K3CuSn2Si2 in Pmmn; DFT-HSE06; theoretical band gap 0.98 eV
tetragonal zinc tin oxide ZnSnO2 in P42/m; r2SCAN+rVV10; theoretical band gap 0.40 eV
triclinic barium titanium nitride Ba5Ti2N6 in P-1; DFT-HSE06; theoretical band gap 2.41 eV
ZnInPS in R3m; DFT-HSE06; theoretical band gap 1.72 eV
rhombohedral mercury tungsten sulfide HgWS2 in R3m; DFT-HSE06; theoretical band gap 0.34 eV
orthorhombic Ag1 Al3 Sb2 Te2 in Pmc21; DFT-HSE06; theoretical band gap 1.65 eV
tetragonal Sb2 Se1 Sr4 in I-42d; DFT-HSE06; theoretical band gap 1.74 eV
tetragonal Ge1 O5 Sr3 in P4/ncc; DFT-HSE06; theoretical band gap 4.63 eV
orthorhombic Al1 Ge1 H4 N1 O4 in Pna21; DFT-HSE06; theoretical band gap 5.87 eV
zinc blende beryllium polonide in F-43m; DFT-HSE06; theoretical band gap 2.21 eV
BaAl2Sb2O7 in R32; DD-r2SCANH with spin-orbit coupling; theoretical band gap 5.68 eV
Ni3W4S8Br6 in P312; DFT-HSE06; theoretical band gap 1.97 eV